DFT results

According to r2SCAN+rVV10, CO on fluorinated α-Al2O3(0001) with 5.1 nm⁻² terminal F and 5.1 nm⁻² bridging F (not dissociated, surface concentration 0.73E14 cm-2) has a net charge of the adsorbed species by Bader partitioning of 0.01 e and an adsorption-induced vacuum level shift of -0.51 eV.
According to rev-vdW-DF2, MoO2I2 on I/Mo(110) at an I precoverage of 5.3 atoms/nm² (cell cross-section 1.12 nm^2) (remark: the layer rearranges into a higher form than its reference, and a lower one may exist) has a net charge of the adsorbed species by Bader analysis of -2.11 e, a ΔΦ_ads of 0.56 eV and a wavenumber of the stiffest harmonic adsorbate mode of 507 cm-1.
According to rev-vdW-DF2, TiCl4 adsorbed on the Al-terminated Al3Ti(110) surface pre-covered by 10.0 Cl nm⁻² (cell cross-section 1.4 nm^2) (remark: the surface itself rearranges; an adsorbed state may be short-lived; the layer has a lower arrangement that the search missed; may include a further rebuilding of the surface) has a net charge of the adsorbed species by Bader analysis of -0.01 e, a ΔΦ_ads of 0.07 eV and a wavenumber of the stiffest harmonic adsorbate mode of 484 cm-1.
According to rev-vdW-DF2, Co(iPr-amd)2 adsorbed on Si-terminated CoSi2(111) precovered with 2.0 N(CH3)2 per nm² (1.49 nm² cell, iPr-amd: N,N'-diisopropylacetamidinate) has a net charge of the adsorbed species by Bader analysis of 0.11 e, a ΔΦ_ads of -0.33 eV and a wavenumber of the stiffest harmonic adsorbate mode of 3081 cm-1.
At the rev-vdW-DF2 level, SiH3SiH2 adsorbed on Si-terminated tetragonal MoSi2(112) precovered with 9.7 CO per nm² (1.24 nm² cell) (remark: the surface itself rearranges; the layer rearranges into a lower form than its reference; an adsorbed state may be short-lived; the layer has a lower arrangement that the search missed; may include a further rebuilding of the surface) shows a net charge of the adsorbed species by Bader analysis of 0.30 e, a ΔΦ_ads of 0.18 eV and a wavenumber of the stiffest harmonic adsorbate mode of 2199 cm-1.
According to r2SCAN+rVV10, HBr on NH2-functionalized α-cristobalite SiO2(101) (4.9 NH2 per nm²) (not dissociated, surface concentration 0.61E14 cm-2) (remark: the surface is metastable, as it has a lower form; at best metastable, as a reacted form is lower in r2SCAN+rVV10) has a net charge of the adsorbed species by Bader partitioning of -0.02 e and an adsorption-induced vacuum level shift of 0.27 eV.
At the rev-vdW-DF2 level, SiH3N(CH3)2 on the Si-terminated (111) facet of TiSi2 (C54 structure) after preadsorption of 3.7 N(CH3)2 per nm² (cell cross-section 1.36 nm^2) (remark: an adsorbed state may be short-lived; it may split as it lands) shows a net charge of the adsorbed species by Bader analysis of -0.01 e, a ΔΦ_ads of 0.14 eV and a wavenumber of the stiffest harmonic adsorbate mode of 2997 cm-1.
At the rev-vdW-DF2 level, CH3OH(ads) on Ru(0001) at a preadsorbed TMM coverage of 2.9 nm⁻² (1.02 nm² cell, tmm: trimethylenemethane) shows a net charge of the adsorbed species by Bader analysis of -0.01 e, a ΔΦ_ads of -0.40 eV and a wavenumber of the stiffest harmonic adsorbate mode of 3676 cm-1.
At the r2SCAN+rVV10 level, MoCl5 adsorbed on fluorinated monoclinic HfO2(001), with 7.6 bridging F per nm² (coverage 0.95 per nm², intact) (remark: one of several forms of this termination; the surface is metastable, as it has a lower form) shows a net charge of the adsorbed species by Bader partitioning of -0.12 e, an adsorption-induced vacuum level shift of 0.25 eV and an adsorbate spin magnetic moment from Hirshfeld partitioning (absolute value) of 0.95 Bohr magnetons.
At the rev-vdW-DF2 level, RhCl(PF3)2 adsorbed on Rh(211) precovered with 5.6 Cl per nm² (1.78 nm² cell) (remark: a bond is so stretched that an adsorbate may be little more than its pieces; an adsorbed state may be short-lived; it may split as it lands) shows a net charge of the adsorbed species by Bader analysis of -0.14 e, a ΔΦ_ads of 0.11 eV and a wavenumber of the stiffest harmonic adsorbate mode of 838 cm-1.
According to rev-vdW-DF2, SiH3Cl* on Si-terminated tetragonal WSi2(112) precovered with 14.5 Si*/nm² (cell cross-section 1.24 nm^2) (remark: the surface itself rearranges; the layer rearranges into a lower form than its reference; an adsorbed state may be short-lived; the search may have missed a lower arrangement of the layer) has a net charge of the adsorbed species by Bader analysis of -0.04 e, a ΔΦ_ads of -0.03 eV and a wavenumber of the stiffest harmonic adsorbate mode of 2193 cm-1.
According to r2SCAN+rVV10, MoO2Cl2 adsorbed on bare tetragonal SrTiO3(001), SrO-ended (coverage 0.83 per nm², intact) (remark: the real surface's reconstruction is left out) has a net charge of the adsorbed species by Bader partitioning of -0.65 e and an adsorption-induced vacuum level shift of 1.99 eV.